When Ru at the Σ7 (321)[-111] symmetric tilt grain boundary in fcc Rh (most stable site, one solute atom per 0.81 nm²) is calculated with DFT-r2SCAN, the minimum Ru-Rh distance from the solute is 2.46 Å, the net Bader charge of the Ru solute is 0.24 e, the local magnetic moment of the Ru solute from Hirshfeld analysis is 0.00 Bohr magnetons and the Voronoi polyhedral volume of the Ru solute atom is 13.6 Å3.